First-principles data

At the PBEsol level, a two-dimensional crystal of GaSe shows an electron affinity of 3.78 eV. According to Stillinger-Weber (force field), Zn4S2SeTe (P1, No. 1) (P1 ordered phase, 58% dissimilar pairs) has a volume of 22.9 Å³ per atom.